First-principles data

SCAN run on Ra2Si (space group Fm-3m) finished: computed energy gap between occupied and unoccupied states = 0.064 eV
DFT-PBEsol run on LaCoIn5 (space group P4/mmm), Zr at the La position, substitution level 1/4 finished: energy of substitution = 1.07 eV
HSE06+D3(BJ) run on ordered WTe1.75S0.25 (space group Pm) finished: cell volume per atom = 22.8 Å^3/atom
DFT (LDA) run on Sc2Pt2In (space group P4/mbm), (100) slab, 11.3 Å slab (remark: doubtful) finished: density of states within about 0.2 eV of the Fermi energy = 0.531 states/eV per atom
WC run on ZrMoGe (space group Pnma) finished: density of states within about 0.4 eV of the Fermi energy = 0.497 states/eV per atom
DFT-PBEsol run on ordered K2Mg0.5Cd0.5Sn (space group P-6m2), (11-20) slab, 5.2 Å slab finished: conduction band minimum below the vacuum level = 2.23 eV
PET-OMAD-S (machine-learned potential) run on SrZn3 (space group Pmmn) finished: frequency of the lowest Γ-point optical mode (negative values denote imaginary frequencies) = 80.73 1/cm
mBEEF run on LiAuH2 (space group R-3m), (10-10) slab, 9.1 Å slab (remark: doubtful: it includes the strain energy of another functional's geometry) finished: E_surf = 0.42 J/m2
DFT-HSE06 run on Ag2CdSnS2Se2 (space group Fmm2), Br at the S position, substitution level 1/8 (remark: doubtful) finished: computed maximum gap around the Fermi energy = 0.602 eV
DFT-HSE06 run on KNa2YCl6 (space group R-3) finished: mixing energy relative to K3YCl6 and Na3YCl6 in the R-3 structure = 5.193 meV/atom
DFT-PBEsol run on ordered In0.5Al0.5As0.5Sb0.5 (space group Pmn2_1), (100) slab, 15.1 Å slab finished: conduction band minimum below the vacuum level = 3.99 eV
mBEEF run on SrCa2N2 (space group P-3m1), (11-20) slab, 9.8 Å slab finished: conduction band minimum below the vacuum level = 2.14 eV